Simulation summary

| Formula | Space group | System | Theory | Remark | Result |
|---|---|---|---|---|---|
| 4H-silicon carbide | - | iron in an interstitial position, overall spin moment 0 μB when the defect charge is +2, 1 μB when it is +1, metastable arrangement when it is +1 | r2SCAN + one-dimensional multiphonon theory with HSE06 coupling | from an extrapolated curve; other routes probably dominate; such values missed their lab check badly, and real capture can be far faster | direct NMP electron capture cross section, 300 K, charge state +2 3.9e-20 cm² |
| wurtzite gallium nitride | P63mc | hydrogen in an interstitial position, total spin moment of 1 μB in the 0 charge state and 0 μB in the -1 charge state | HSE06 + one-dimensional multiphonon theory | one charge is never the lowest (negative U); other routes probably dominate; such values missed their lab check badly, and real capture can be far faster | direct non-radiative multiphonon capture cross-section for holes at 300 K, defect initially in charge state -1 3.8e-21 cm²; direct non-radiative multiphonon capture cross-section for holes at 150 K, defect initially in charge state -1 2.4e-21 cm²; direct non-radiative multiphonon capture cross-section for holes at 450 K, defect initially in charge state -1 9.8e-21 cm²; direct multiphonon rate coefficient for hole capture at T = 300 K into the defect with initial charge q = -1 3.8e-14 cm³/s; activation energy of the hole capture cross section near 300 K for charge state -1 0.04 eV |
| beta-Ga2O3 | C2/m | vacancy of Ga, on the Ga site with 4 O neighbours at a mean 1.84 Å, net spin 1 μB at charge 0 and 2 μB at charge -1, in a metastable form at charge 0 | DD-r2SCAN + one-dimensional multiphonon theory with HSE06 coupling | one charge is never the lowest (negative U); may be a broken-symmetry spin state; the host also self-traps holes; from an extrapolated curve; other routes probably dominate; such values missed their lab check badly, and real capture can be far faster | direct non-radiative multiphonon capture cross-section for holes at 300 K, defect initially in charge state -1 4.9e-16 cm² |
| ferroelectric orthorhombic hafnium oxide | - | hydrogen in an interstitial position, total spin moment of 0 μB in the +1 charge state and 1 μB in the 0 charge state | r2SCAN + one-dimensional multiphonon theory with HSE06 coupling | one charge is never the lowest (negative U); from an extrapolated curve; other routes probably dominate; near or past the s-wave limit, so it only shows fast capture; such values missed their lab check badly, and real capture can be far faster | direct NMP electron capture cross section, 300 K, charge state +1 9.6e-17 cm² |